First-principles data

r2SCAN meta-GGA gives Ag2(BF4)F2 (space group Pmc21) a mean atoms-in-molecules (AIM) charge on Ag of 1.08 e, a mean atoms-in-molecules (AIM) charge on B of 2.52 e and a mean atoms-in-molecules (AIM) charge on F of -0.78 e.
r2SCAN+rVV10 gives ReSeS (rhenium sulfide selenide) (space group P-1, no. 2) a mean atoms-in-molecules (AIM) charge on Re of 0.98 e, a mean atoms-in-molecules (AIM) charge on Se of -0.42 e and a mean atoms-in-molecules (AIM) charge on S of -0.56 e.